formula	symmetry	method	remark	hole mass (harmonic mean over directions) [m_e]
Tl3InH4S4	P1	LDA	-	1.170
MgGa$_{2}$Se$_{2}$Te$_{2}$	#5	r²SCAN	-	0.360
HfPt$_{2}$S$_{6}$	#148	r2SCAN+D3(BJ)	-	1.136
Hf$_{2}$Nb$_{3}$V$_{3}$S$_{12}$	#1	r²SCAN	doubtful	6.826
ordered Na$_{0.5}$Li$_{0.5}$BeBi	#164	r²SCAN	-	0.175
ordered Mg$_{0.2}$Cd$_{0.4}$Hg$_{0.4}$Se	#119	r²SCAN	-	0.197
Ba5PbSr2Ta4O18	P-6	r2SCAN+rVV10	-	5.130
Li2CS3	P21/m	r2SCAN+D3(BJ)	-	1.455